Simulation summary

MACE-MPA-0 (machine-learned potential) gives CaPdSeO₆ in P312, trigonal a bulk modulus B_0 of 101 GPa.

HSE12s+SOC predicts that Cu₂CdSnS₂Se₂ in Fmm2, orthorhombic (remark: doubtful) has a calculated largest energy gap near the Fermi level of 1.135 eV.